Computed values

crystal, space group, system, functional, min. In-As distance at max. stress (neighbors defined at zero strain) [angstrom], maximum In–As bond length at peak stress (bonds as defined in the unstrained crystal) [angstrom]
cubic InAs, "F4̄3m, #216", "in shear on (111) along [1-10], other stresses relaxed", DFT (r2SCAN), 2.62, 2.72